Calculated properties

formula  symmetry  functional  result
PdSnS  P213, cubic  r2SCAN+rVV10  ρ_calc 7.36 g cm⁻³; ΔE vs. competing phases -27 meV atom⁻¹; energy of cohesion 4.23 eV per atom
K16TiSi7Se8S16  Cm, monoclinic  DD-r2SCANH with spin-orbit coupling  theoretical electronic band gap 4.14 eV